{"compound": "4H-silicon carbide", "space_group": "P63mc, #186", "system": "defect pair of substitutional vanadium on the silicon site and interstitial hydrogen, on the quasi-cubic site of Si, net spin 0 μB at charge +2 and 1 μB at charge +1", "method": "HSE06", "remark": "such values missed their lab check", "emission width at 0 K (electron capture at charge +2) [eV]": 0.35}